Simulation summary

| formula | symmetry | system | functional | remark | result |
|---|---|---|---|---|---|
| Cs<sub>2</sub>SiF<sub>6</sub> | Fm-3m | - | r2SCAN | - | total magnetic moment per atom 0.0 μB/atom |
| MnFe<sub>3</sub>In<sub>3</sub>RhO<sub>12</sub> | P6<sub>3</sub>/mmc | - | r2SCAN+U | - | ΔE<sub>f</sub> -1.7 eV per atom |
| ZnPd2SiO5 | P2221 | - | r2SCAN | - | calculated VBM–CBM gap 0.0 eV |
| calcium copper rhenium oxide (CaCu<sub>3</sub>Re<sub>4</sub>O<sub>12</sub>) | Im-3 | - | r2SCAN+U | - | mass density 9.11 g/cm3; E<sub>compound</sub> − E<sub>competing</sub> phases 184 meV per atom |
| K<sub>4</sub>Pt<sub>5</sub>I<sub>6</sub>Cl<sub>12</sub> | P-1 | - | HSE06 | - | calculated E<sub>g</sub>^dir 1.98 eV; calculated E<sub>g</sub> (with SOC) 1.83 eV |
| ordered GeSe<sub>0.8</sub>S<sub>0.2</sub> | Cc | - | r2SCAN+rVV10 | - | calculated E<sub>g</sub>^dir 0.37 eV |
| Fe3Co2Ni | P4/mmm | - | r2SCAN | - | K<sub>0</sub> 194 GPa |
| intermetallic La<sub>6</sub>NbNi | Pmmn | - | r2SCAN | the magnetic order is undecided | total magnetic moment per atom 0.0 μB/atom |
| lithium iron oxide (Li<sub>3</sub>Fe<sub>2</sub>O<sub>5</sub>) | Cm | - | r2SCAN+U | - | calculated E<sub>g</sub>^dir 0.86 eV |
| PbGe<sub>3</sub>Se<sub>4</sub> | Pm-3m | - | r2SCAN+rVV10 | - | modulus of elasticity in shear 41 GPa; Young's modulus 101 GPa |
| BaTiP2 | I-42d | - | r2SCAN | - | total magnetic moment per atom 0.0 μB/atom |
| VMn6C3 | P63mc | - | r2SCAN | - | volume 10 Å3/atom |
| P2S7 | P21/c | - | diffusion Monte Carlo on cohesion (with LDA's fixed nodes) | - | DMC cohesive energy 3.14 eV per atom |
| Cu<sub>2</sub>PF | P-1 | - | r2SCAN+rVV10 | - | ΔE<sub>f</sub> -0.8 eV per atom |
| intermetallic SrPbSn | P2/m | start: HSE06 | G0W0@HSE06 with spin-orbit coupling | - | energy margin of the topological classification (G0W0) 0.79 eV; signed inversion gap at the G0W0 level (negative when bands are inverted) -1.51 eV; lasting inversion energy E<sub>inv</sub> at the G_0W_0 level -0.79 eV |
| zinc beryllium selenide (ZnBe<sub>2</sub>Se<sub>3</sub>) | Cmc2<sub>1</sub> | - | r2SCAN+rVV10 | - | mass density 4.74 g/cm3; E<sub>compound</sub> − E<sub>competing</sub> phases 11 meV per atom; cohesive energy 3.82 eV per atom |